Simulation summary

At the HSE06 on r2SCAN geometries level, a Zn atom (bonded to 4 O and 1 H; to 5 O without the defect; 1.84 Å from the defect) at an O vacancy holding one H (charge -1; as H on metal; the missing O was bonded to 1 In, 1 Ga and 1 Zn; nearest metals Ga at 1.8 Å, Zn at 1.9 Å, In at 2.6 Å, Ga at 2.8 Å and Ga at 3.4 Å) in amorphous InGaZnO4 of low density (5.53 g/cm³) (remark: such values missed their lab check; a learned potential made the glass; metals trap two of the electrons, and in HSE06 such forms are almost never as stable as charge +1) shows a QCC C_Q for Zn-67 of 23.3 MHz.